Simulation summary

orthorhombic CsRu2AsP in Cmcm, No. 63
functional: SevenNet-0 (machine-learned potential)
cell volume per atom: 24.1 A^3/atom

LaFe2C2 in Fddd, (010) surface, 8.5 Å film
functional: PET-OMat-S (machine-learned potential)
specific surface energy: 1.15 J/m2

tetragonal Sr4GeS5 in I4, No. 79, neutral V_S center (6-fold site), 40-atom host supercell, chemical potentials taken from the elemental phases
functional: PET-OMAD-S (machine-learned potential)
energy of formation: 4.17 eV

tetragonal LaAuIn5 in P4/mmm, No. 123, Al_In center (12-fold site), substitution level 1/20
functional: r²SCAN
cell parameter a: 4.829 Å
cell length c: 7.619 Å
average nearest-neighbor distance at the 12-coordinate dopant site: 3.298 Å
relative variation of the volume per atom: -0.990 %

rhombohedral Hf6Zn7 in R-3m, No. 166
functional: r²SCAN
cell parameter a: 5.199 Å
cell length c: 28.68 Å
volumetric mass density: 11.35 g/cm³
mean distance to the closest neighbouring atom: 2.709 Å
shortest interatomic contact: 2.559 Å

tetragonal Mg3La4Zn in P4/mmm, No. 123, neutral Zn_La center (14-fold site), 32-atom simulation cell
functional: HSE
density of states within about 0.4 eV of the Fermi energy: 0.819 states/eV per atom

MnPdP in P-62m
functional: GGA-PBEsol
density of states within about 0.4 eV of the Fermi energy: 0.627 states/eV per atom
spin polarization near the Fermi level: -48.73 %
maximum site-projected spin moment: 1.990 μB

monoclinic La3Cu2Zn7 in C2/m, No. 12
functional: r²SCAN
cell volume per atom: 18.9 A^3/atom

orthorhombic Ga4TeSe3 in Pmn21, No. 31, neutral V_Se center (site 1 of 3), 32-atom host supercell, chemical potentials taken from the elemental phases
functional: HSE06+D3(BJ)
remark: doubtful: it includes the strain energy of another functional's geometry
energy of formation: 3.71 eV

tetragonal Ti6MoCu in I4/mmm, No. 139, neutral V_Cu center, 32-atom host supercell, chemical potentials taken from the elemental phases
functional: GGA-PBEsol
energy of formation: 1.73 eV

CaBiSbO4 in Cm
functional: GGA-PBEsol
cell volume per atom: 16.5 A^3/atom

TiGe2 in P6222, (0001) surface, 11.3 Å film
functional: rVV10
density of states within about 0.2 eV of the Fermi energy: 0.626 states/eV per atom

monoclinic Ti3Co2Pd2As4 in Pm, No. 6, Au_Pd center (10-fold site), substitution level 1/6
functional: r2SCAN+SOC
remark: doubtful: it includes the strain energy of another functional's geometry
substitution energy E_sub: 0.89 eV

monoclinic SnGeSSe3 in Cm, No. 8, isolated sheet, layer number N = 1
functional: r2SCAN+D3(BJ)
E_f: -0.25 eV/atom

Ti2Rh in I4/mmm, (001) surface, 4.8 Å film
functional: vdW-DF-C09
calculated band gap Eg: 0.00 eV
expt.: bulk Ti2Rh (phase not stated): band gap 0 eV (a metal, no gap)

hexagonal Zr4SnC2Sb in P-6m2, No. 187, (11-20) surface plane, 5.1-Å-thick slab
functional: HSE
E_vac − EF: 3.49 eV